DFT results

When tetragonal Tl3SiF7 (space group P4/mbm) is calculated with RPBE, the mean electron effective mass is 0.48 electron masses.
When HfNbCN (space group P4/mmm) is calculated with vdW-DF-cx, the density of states within about 0.4 eV of the Fermi level is 0.348 states/eV per atom.
We ran PBE on a neutral V-on-Ni antisite in VNiSi (space group F-43m) (24-atom cell) and found that its net spin moment of the cell is 2.673 μB and its largest spin moment on one atom is 0.565 μB.
We ran PET-OMAD-S (machine-learned potential) on HfNb2 (space group P-3m1) and found that its bulk modulus is 123 GPa.
We ran PET-MAD-S 1.6 (machine-learned potential) on CuAl2SiN4 (space group P-6m2) and found that its elastic constant C44 is 110.2 GPa.
When a 2D sheet of monoclinic ordered Sb2Se1.5Te1.5 (space group C2/m) (2 layers) is calculated with r²SCAN+D3(BJ), the mean electron effective mass is 0.11 electron masses.
When YLuO3 (space group R3c) is calculated with MACE-MPA-0+D3(BJ) (machine-learned potential), the transverse speed of sound in a polycrystal is 3.089 km/s and the elastic Debye temperature is 426.5 K.
When the (010) surface plane of orthorhombic ordered W0.8Mo0.2 (space group Fmmm) (6.7 Å film) is calculated with r2SCAN, the work function is 4.9 eV.